Calculated properties

[r2SCAN] rhombohedral Ni3Si4 (R-3m), interstitial F atom (F(i)): relaxation volume Ω_rel of an interstitial fluorine atom = 14.4 Å³, net cell magnetic moment change ΔM for one added F atom = 0.00 μB
[r2SCAN] monoclinic GaSi3C3N (Pm), interstitial F atom (F(i)): relaxation volume Ω_rel of an interstitial fluorine atom = 9.2 Å³, net cell magnetic moment change ΔM for one added F atom = 0.00 μB
[r2SCAN] hexagonal Hf5Si3N (P63/mcm), interstitial F atom (F(i)) (remark: with one N atom pushed out of its site): relaxation volume Ω_rel of an interstitial fluorine atom = 8.4 Å³
[r2SCAN] Pd2Te (Pnma), interstitial F: relaxation volume Ω_rel of an interstitial fluorine atom = 11.8 Å³, net cell magnetic moment change ΔM for one added F atom = 0.00 μB
[r2SCAN] monoclinic Lu2Ge2O7 (C2/m), interstitial F atom (F(i)): relaxation volume Ω_rel of an interstitial fluorine atom = -0.6 Å³, net cell magnetic moment change ΔM for one added F atom = 0.99 μB
[r2SCAN] tetragonal SrPr4Sn15 (P4/mmm), interstitial F atom (F(i)) (remark: 4f moments left out): relaxation volume Ω_rel of an interstitial fluorine atom = 53.9 Å³, net cell magnetic moment change ΔM for one added F atom = 0.00 μB
[r2SCAN] Gd3Al5O12 (Ia-3d), interstitial F: relaxation volume Ω_rel of an interstitial fluorine atom = 8.3 Å³, net cell magnetic moment change ΔM for one added F atom = 1 μB
[r2SCAN] monoclinic tridymite (SiO2) (Cc), interstitial F: relaxation volume Ω_rel of an interstitial fluorine atom = 18.7 Å³, net cell magnetic moment change ΔM for one added F atom = 1 μB